{"formula": "a-InGaZnO₄ at a low density of 5.24 g/cm³", "case": "O atom (bonded to 1 In, 1 Ga and 1 Zn; 3.54 Å from the defect) at an O vacancy holding one H (charge -1; as H on metal; the missing O was bonded to 2 Ga and 1 Zn; nearest metals Ga at 2.0 Å, Ga at 2.2 Å, In at 2.6 Å, Zn at 2.6 Å and Ga at 3.3 Å)", "xc": "HSE06 on r2SCAN geometries", "remark": "such values missed their lab check; a learned potential made the glass; it may ionize in a larger cell; metals trap two of the electrons, and in HSE06 such forms are almost never as stable as charge +1", "¹⁷O quadrupole coupling C_Q (eQV_zz/h) [MHz]": 6.51}
{"formula": "α-quartz SiO2", "sg": "P3221", "case": "C on Si's site next to interstitial Na, charge 0, C1 symmetry, local vibrational mode: the 2nd highest of 2, in a phonon gap", "xc": "RPBE at r2SCAN's lattice", "remark": "its lab check passed, but had no case like this; may lie within the host's longitudinal optical band", "harmonic wavenumber [cm⁻¹]": 862}